First-principles data

Crystal & Symmetry & Case & measured & Method & Calculated band gap [eV] \\
\hline
B2 NiAl & No. 221 & +1.6% equibiaxial strain in (110) & unstrained NiAl (CsCl structure, Pm-3m): band gap 0 eV (metallic, no gap) & PBEsol & 0.00 \\